First-principles data

- pseudomorphic Co on Pt(110): r²SCAN+rVV10 (remark: this method missed its lab check on wetting; the slab's magnetism may be an artefact; the reference is hcp Co, though this method puts fcc lower) energy per atom to add monolayer 1 from the unstrained bulk metal (negative if it wets) -0.45 eV, energy per atom to add monolayer 2 from the unstrained bulk metal 0.77 eV, change in surface energy from the first monolayer, against the bulk metal -0.66 J/m²
- reaction Ru(acac)2(CO)2* + H* → Ru(acac)(CO)2* + Hacac* on Al-terminated RuAl(100), Hacac: acetylacetone (enol), acac: acetylacetonate: r²SCAN+rVV10//rev-vdW-DF2 (remark: the same calculation in rev-vdW-DF2 missed its lab check; the barrier may be too low, as DFT didn't follow the whole path; the barrier may be far too high, as the path may not begin at the reactant's lowest pose; only an estimate, as no saddle converged) activation barrier from the separately adsorbed reactants 1.12 eV
- H-covered 4H-SiC(000-1), reaction SiH2Cl2(g) + H* → SiH2Cl* + HCl(g) (exchange with a surface group; the two bonds swap partners) at a surface C atom, 0.98 nm² cell: transition-state theory on HSE06-D3(BJ)//r²SCAN+rVV10 with a ωB97M-V cluster correction (remark: not checked against measurements) log10 of the rate of crossing the barrier in s⁻¹ (from the gas at 1 Torr, per free site, 1100 °C) -6.4, log10 of the rate of crossing the barrier in s⁻¹ (from the gas at 1 Torr, per free site, 1350 °C) -5.0, log10 of the rate of crossing the barrier in s⁻¹ (from the gas at 1 Torr, per free site, 1600 °C) -4.0, log10 of the rate constant of crossing the barrier in s⁻¹ (from the adsorbed state, 1100 °C) 2.4
- gas-phase reaction SeMeBr → SeMe + Br: a collision-limit estimate on ωB97M(2)//PBE0-D3(BJ) (remark: not checked against measurements) log10 of an upper bound on the high-pressure rate constant in s⁻¹ (200 °C) -7.9, log10 of an upper bound on the high-pressure rate constant in s⁻¹ (300 °C) -3.8, log10 of an upper bound on the high-pressure rate constant in s⁻¹ (400 °C) -0.9